DFT results

compound	space group	case	method	remark	result
SrGa₄O₇ (strontium gallium oxide)	Pmn2₁	neutral gallium vacancy (V(Ga)) (site 1 of 2), 48-atom host supercell	LDA	-	total spin moment per cell 1 Bohr magnetons; maximum site-projected spin moment 0.638 Bohr magnetons
AgC₄NH₃I	P1̄	gallium at the carbon position (Ga(C)) (site 3 of 4), 1 of 16 replaced	rVV10	-	total spin moment per cell 1 Bohr magnetons; maximum site-projected spin moment 0.182 Bohr magnetons
LaY₂Sc₃O₉ (lanthanum yttrium scandium oxide)	P1	calcium at the yttrium position (Ca(Y)) (site 1 of 2), 1 of 4 replaced	r2SCAN	-	total spin moment per cell 1 Bohr magnetons; maximum site-projected spin moment 0.519 Bohr magnetons
K2P3	Fmmm	neutral P vacancy (4-fold site), 30-atom cell	r2SCAN	-	total spin moment per cell 1 Bohr magnetons; maximum site-projected spin moment 0.147 Bohr magnetons
ZnO	F-43m	Pd substituting for Zn, 1 in 16	AM05	-	total spin moment per cell 2.031 Bohr magnetons; maximum site-projected spin moment 1.152 Bohr magnetons
GaAsS₃Se	P1	neutral arsenic vacancy (V(As)), 36-atom host supercell	PBEsol	-	total spin moment per cell 1 Bohr magnetons; maximum site-projected spin moment 0.140 Bohr magnetons
rhombohedral BaTiO3	R3m	Cr substituting for Ti, 11.1% Cr	r2SCAN	-	total spin moment per cell 2 Bohr magnetons; maximum site-projected spin moment 1.798 Bohr magnetons
CoAsS	Pca2₁	tellurium at the arsenic position (Te(As)), 1 of 8 replaced	r2SCAN	-	total spin moment per cell 1 Bohr magnetons; maximum site-projected spin moment 0.253 Bohr magnetons
Ni₄AgIn intermetallic	F4̄3m	neutral silver-on-indium antisite (Ag(In)), 24-atom host supercell	HSE06	doubtful	total spin moment per cell 9.967 Bohr magnetons
ordered KCaP₀.₅As₀.₅	P4mm	germanium at the arsenic position (Ge(As)), 1 of 4 replaced	r2SCAN	-	total spin moment per cell 1 Bohr magnetons; maximum site-projected spin moment 0.432 Bohr magnetons
MgGa₂SnN₄ (magnesium gallium tin nitride)	I4̄2m	indium at the tin position (In(Sn)), 1 of 4 replaced	LDA	doubtful	total spin moment per cell 0.335 Bohr magnetons; maximum site-projected spin moment 0.029 Bohr magnetons
B1 MgSe	-	silicon at the selenium position (Si(Se)), 1 of 27 replaced	MS-B86bl	-	total spin moment per cell 2 Bohr magnetons; maximum site-projected spin moment 0.416 Bohr magnetons